- free-standing (100) slab of polar orthorhombic (Pca21) Hf₀.₅Zr₀.₅O₂ with 5 cation layers, P ∥ c, alternating Hf/Zr planes, unpassivated: HSE06 on r2SCAN+rVV10 geometries (remark: not checked against measurements; the k-mesh can miss a band edge) ionization potential of the positively poled surface 8.19 eV, IP on the negative side of the polarization 8.31 eV, electron affinity (positive polarization face) 3.10 eV, electron affinity χ of the negatively poled surface 3.22 eV, calculated E_g (counting any surface states) 5.09 eV
- a free-standing (010) film of 6 cation layers cut from monoclinic (P21/c) ZrO2, with 1 × (O added as a peroxide) on each face per 27 Å² cell: HSE06 on r2SCAN+rVV10 geometries (remark: this method missed its lab check; the k-mesh can miss a band edge) IE from the bulk valence band edge (two-face mean) 8.85 eV
- free-standing (011) slab of polar orthorhombic (Pca21) HfO₂ with 8 cation layers, [001] polar axis, 1×2 in-plane cell, 3 OH⁻ per 74 Å² cell bound to the positive side, each balanced by one H⁺ bound to the negative side: one-shot HSE06 on r2SCAN+rVV10 orbitals and geometries (remark: this method missed its lab check; it may have no barrier to the lower form; sensitive to the arrangement of H; only metastable; the k-mesh can miss a band edge) bulk-referenced IP on the positive side of the polarization 8.92 eV, depth of the bulk valence band maximum below the vacuum level of the negative polar face 6.69 eV
- free-standing (010)-cut slab of Pbca TiO₂ (brookite) containing 5 layers of metal atoms, bare slab, Miller indices for a 9.2 × 5.4 × 5.1 Å cell: r2SCAN+rVV10 (remark: not checked against measurements; the k-mesh can miss a band edge) mean ionization potential (IP) of the top and bottom surfaces 7.62 eV, E_vac − E_CBM averaged over both faces 4.43 eV, calculated E_g (counting any surface states) 3.20 eV